DFT results

r²SCAN+rVV10 gives Cs2PtI6 in I4/mmm a formation energy of -0.92 eV per atom.

r2SCAN meta-GGA gives Hg3SiTe2F6 in P-3m1, #164 (no spin) a formation energy of -2.02 eV per atom.

r2SCAN meta-GGA gives Hf6RuPb2 in P-62m a formation energy of -0.26 eV per atom.

r2SCAN meta-GGA gives GaCuLi in P6_3/mmc, #194 a formation energy of -0.23 eV per atom.

r²SCAN+rVV10 predicts that BeN6 in P-4m2, #115 has a formation energy of 0.18 eV per atom.

r²SCAN+rVV10 gives Li3Bi3Se2S4 in C2/m a formation energy of -0.84 eV per atom.

r2SCAN meta-GGA gives NbLiB4 in P6/mmm, #191 a formation energy of -0.52 eV per atom.

r2SCAN meta-GGA predicts that Pr3Ta2N6 in I4/mmm has a formation energy of -1.57 eV per atom.

r2SCAN meta-GGA predicts that SnIn2 in I4/mmm, #139 has a formation energy of 0.08 eV per atom.

r²SCAN+rVV10 gives InLi2Sb in Fm-3m, #225 a formation energy of -0.43 eV per atom.

r2SCAN meta-GGA gives Tl2LuLi in P4/mmm, #123 a formation energy of -0.33 eV per atom.

r2SCAN meta-GGA predicts that BiAcO2Se in Cm, #8 (no spin) has a formation energy of -2.20 eV per atom.

r²SCAN+rVV10 gives HfTl2Cl6 in Fm-3m, #225 a formation energy of -1.84 eV per atom.

r²SCAN+U predicts that InNiO3 in R3, #146 has a formation energy of -1.39 eV per atom.

r²SCAN+rVV10 gives Ga2K2Sb2O7 in P-3m1, #164 a formation energy of -1.88 eV per atom.

r2SCAN meta-GGA predicts that GaAu2Sr2Si in P-6m2, #187 has a formation energy of -0.69 eV per atom.

r2SCAN meta-GGA gives Cd6Cs2As5 in Imm2, #44 a formation energy of -0.25 eV per atom.

r2SCAN meta-GGA gives Al3Ag4Si3O12Cl in P-43n, #218 a formation energy of -2.36 eV per atom.

r2SCAN meta-GGA predicts that skutterudite Pt4BaGe12 has a formation energy of -0.37 eV per atom.

r²SCAN+rVV10 gives BaHS(BH4) in Cm a formation energy of -0.65 eV per atom.

r2SCAN meta-GGA gives TiCa2O4 in P4_2/ncm, #138 a formation energy of -3.36 eV per atom.

r2SCAN meta-GGA predicts that Ti2Mg3B2O4 in R-3m, #166 has a formation energy of -2.41 eV per atom.

r²SCAN+rVV10 gives SnNaAs in P6_3mc, #186 a formation energy of -0.40 eV per atom.

r2SCAN meta-GGA predicts that U2Cs2O7 in C2/m, #12 has a formation energy of -3.03 eV per atom. In experiments on U2Cs2O7 (C2/m), the formation enthalpy is -3225.5 kJ/mol (single crystal, 298.15 K, recalculated with revised auxiliary data, solution calorimetry).

r2SCAN meta-GGA gives LiMgSn4 in Pmmm a formation energy of -0.01 eV per atom.

r2SCAN meta-GGA gives Ni2CaGeP in I4mm, #107 a formation energy of -0.75 eV per atom.

r2SCAN meta-GGA gives PdSb2 in Pa-3 a formation energy of -0.34 eV per atom.

r2SCAN meta-GGA predicts that BiTe2 in P-3m1, #164 has a formation energy of -0.09 eV per atom.

r²SCAN+rVV10 gives ZnCd2K3Sb3 in Cmcm, #63 a formation energy of -0.49 eV per atom.

r²SCAN+rVV10 gives Ta2PdS6 in C2/m, #12 a formation energy of -0.98 eV per atom.

r2SCAN meta-GGA gives NbCaOF5 in I4mm, #107 a formation energy of -3.62 eV per atom.

r²SCAN+rVV10 gives IrRh3Ba2 in R-3m, #166 a formation energy of -0.16 eV per atom.